When Bi₂GeO₅(310) surface [Cmc2₁, no. 36] (O termination above O) is calculated with r²SCAN, the surface energy γ is 0.68 J/m2.

When the Mo_As defect in xenotime-type ScAsO₄ is calculated with r²SCAN with HSE06 band edges, the photoluminescence linewidth at 300 K for recombination of a valence-band hole with the defect in charge state 0 is 0.82 eV.